DFT results

We ran harmonic transition-state theory on rev-vdW-DF2 on the step with initial state cyclo[CCCH₂CH₂CH(O)CH]* and final state CCH₂CH₂CH(O)CHC* on Ru (0001) (remark: this method missed its lab check on barriers) and found that its log10 of the forward rate coefficient in s⁻¹ at 200 °C is 9.2, its log10 of the forward rate coefficient in s⁻¹ at 300 °C is 9.8, its log10 of the forward rate coefficient in s⁻¹ at 400 °C is 10.3 and its lg(k_rev/s⁻¹) at 300 °C is 2.0.